Computed values

## MoRh2B4 (Immm)
r2SCAN meta-GGA results
average interband ε₂ between 800 and 2500 nm: 29

## Sc3GeC (Pm-3m)
r2SCAN meta-GGA results
cell volume per atom: 17 Å³ per atom

## rhombohedral Na<sub>2</sub>MgMn<sub>2</sub>O<sub>6</sub> (R-3)
HSE06 hybrid DFT results
largest unsigned sphere-projected magnetic moment among manganese sites: 2.68 μ_B

## orthorhombic RaZnOS (Cmcm)
r2SCAN meta-GGA results
minimum Zn–O interatomic distance: 1.99 Å
minimum Zn–S interatomic distance: 2.35 Å
minimum Ra–O interatomic distance: 2.93 Å